Simulation summary

formula	system	functional	remark	result
ruthenium adatom on Ru(0001) with preadsorbed silicon at an areal density of 15.7 Si atoms/nm²	lateral cell area: 1.02 nm²	rev-vdW-DF2	the layer is metastable	q_ads (Bader) -1.00 e; ΔΦ_ads -0.49 eV; highest adsorbate normal-mode frequency (harmonic approximation) 200 cm⁻¹
HNEtMe adsorbed on bare NiSi(010), in the setting Pnma, whose b is the shortest axis	associative (non-dissociative) adsorption at 0.89 nm⁻²	r2SCAN+rVV10	the thin slab distorts; the surface is metastable, as it has a lower form	adsorbate net charge from Bader analysis -0.06 e; change in work function on adsorption (ΔΦ) -1.14 eV
SiBr2Cl adsorbed on the (10-12) facet of TaSi2 with Si as the terminating layer	-	rev-vdW-DF2	some starts fell apart, so it may be short-lived	q_ads (Bader) -0.53 e; adsorbate-induced work function change, one adsorbate per 1.53 nm² 0.21 eV; highest adsorbate normal-mode frequency (harmonic approximation) 477 cm⁻¹
MeSH adsorbed on TiN(111), with a full layer of NH in the places of the next N	associative (non-dissociative) adsorption at 1.08 nm⁻²	r2SCAN+rVV10	an idealized termination	adsorbate net charge from Bader analysis -0.01 e; change in work function on adsorption (ΔΦ) 0.37 eV